Calculated properties

[optB88-vdW] W2IrRh5 (Amm2) (remark: doubtful: it includes the strain energy of another functional's geometry): energy of mixing from WIr3 and WRh3 in the P63/mmc structure = -3.688 meV/atom
[RPA@r²SCAN] WIrRh2 (Cmcm): energy of mixing from WIr3 and WRh3 in the P63/mmc structure = -12.02 meV/atom